Te on Se's site in free-standing monolayer 2H-MoSe2 by HSE06 hybrid DFT (remark: such sites, shapes and spins missed their lab check) → net spin moment (charge 0) 0.0 μB, distance from the Te atom to its nearest neighbour, Mo (charge 0) 2.69 Å, Bader charge of the Te atom (charge 0) -0.19 e
a Si dangling bond (backed by three O) near the interface of SiO2 on Si(001) (model 4), 3.3 Å into the amorphous SiO2 from interface 1 by HSE06 hybrid DFT (remark: one site in one model) → net spin moment (charge state 0) 1 μB, length of the Si atom's shortest bond, to O (charge state 0) 1.631 Å, intrinsic atomic orbital (IAO) charge of the Si atom (charge state 0) 1.39 e, largest Hirshfeld spin of one atom, on Si (charge state 0) 0.67 μB
individual S atom on a suspended, defect-free hexagonal bilayer SiO₂ membrane, at the transition state for passing through by RPBE-D3(0) on r2SCAN+rVV10 geometries → net spin moment 2 μB
missing O atom with N added, near the boundary of amorphous Al₂O₃ on amorphous InGaZn₄O₇, 2.2 Å into the amorphous InGaZn4O7 from interface 1 by HSE06 hybrid DFT (remark: one site in one model) → net spin moment (charge state 0) 1 μB, length of the N atom's shortest bond, to Zn (charge state 0) 1.931 Å, intrinsic atomic orbital (IAO) charge of the N atom (charge state 0) -1.39 e, largest Hirshfeld spin of one atom, on N (charge state 0) 0.69 μB
an O vacancy with added F near the interface of amorphous SiO2 on amorphous InGaZnO4, 6.4 Å into the amorphous InGaZnO4 from interface 1 by HSE06 hybrid DFT (remark: one site in one model) → net spin moment (charge state +1) 0.00 μB, length of the F atom's shortest bond, to Ga (charge state +1) 1.911 Å, intrinsic atomic orbital (IAO) charge of the F atom (charge state +1) -0.52 e
Si dangling bond (backed by two Si and one Ge) with P in place of the Si near the interface of HfO2/SiO2 on Si0.75Ge0.25(001) strained to Si, 0.5 Å into the Si0.75Ge0.25 from interface 1, the upper (001) face of Si0.75Ge0.25 against SiO2 by HSE06 hybrid DFT (remark: one site in one model) → net spin moment (charge state 0) 0.00 μB, length of the P atom's shortest bond, to Si (charge state 0) 2.305 Å, intrinsic atomic orbital (IAO) charge of the P atom (charge state 0) -0.25 e
S-substitutional H in freestanding ML 1T-SnS₂ by HSE06 hybrid DFT (remark: such sites, shapes and spins missed their lab check) → net spin moment (charge +1) 0.0 μB, distance from the H atom to its nearest neighbour, Sn (charge +1) 1.77 Å, Bader charge of the H atom (charge +1) -0.39 e, net spin moment (charge 0) 1 μB, distance from the H atom to its nearest neighbour, Sn (charge 0) 1.79 Å, Bader charge of the H atom (charge 0) -0.39 e
V_O centre in the near-interface region of the SiO₂/4H-SiC(112̄0) system, 4.9 Å into the amorphous SiO2 from interface 1, at a site bonded to 2 Si by HSE06 hybrid DFT (remark: one site in one model) → net spin moment (charge state +2) 0.00 μB, shortest distance across the vacancy, Si-Si (charge state +2) 5.77 Å
O vacancy with added NH near the interface of amorphous Al₂O₃ on amorphous InGaZnO₄, 6.4 Å into the amorphous InGaZnO4 from interface 1 by HSE06 hybrid DFT (remark: one site in one model; the passivant doesn't stay bonded at the defect) → net spin moment (charge state +4) 2 μB, largest Hirshfeld spin of one atom, on N (charge state +4) 0.84 μB
missing O atom with N added, near the boundary of amorphous Al₂O₃ on amorphous InGa₃Zn₂O₈, 1.1 Å into the amorphous InGa3Zn2O8 from interface 1 by HSE06 hybrid DFT (remark: one site in one model) → net spin moment (charge state 0) 1 μB, length of the N atom's shortest bond, to Ga (charge state 0) 1.919 Å, intrinsic atomic orbital (IAO) charge of the N atom (charge state 0) -0.60 e, largest Hirshfeld spin of one atom, on N (charge state 0) 0.78 μB
missing In atom with H added, near the boundary of amorphous HfO₂ on amorphous In₃GaZn₂O₈, 3.2 Å into the amorphous In3GaZn2O8 from interface 1 by HSE06 hybrid DFT (remark: one site in one model) → net spin moment (charge state +1) 1 μB, length of the H atom's shortest bond, to O (charge state +1) 0.978 Å, intrinsic atomic orbital (IAO) charge of the H atom (charge state +1) 0.38 e, largest Hirshfeld spin of one atom, on O (charge state +1) 0.54 μB
single Br atom on free-standing single-layer 1H-WS₂ with a monovacancy in the upper S plane, at the transition state for passing through by r2SCAN+rVV10 (remark: bonds of the sheet break open) → net spin moment 1 μB